When Sn8S4SeTe3 (space group C2/m) (-1% uniaxial strain along [001]) is calculated with PBEsol, the volume is 26 Å³ per atom.
When monoclinic CF$_2$OS (space group P2$_1$/c) (-0.75% isotropic strain within the (010) plane) is calculated with HSE06+D3, the calculated smallest direct gap is 4.992 eV.
When monoclinic AsS (space group C2/c) (external pressure of 4.5 GPa) is calculated with TASK, the hole mass (harmonic mean over directions) is 0.579 m_e.
When rhombohedral InGa$_5$BN$_7$ (space group R3m) is calculated with PET-OMAD-S (machine-learned potential) (remark: without LO-TO splitting), the highest zone-center phonon is 1103 cm⁻¹.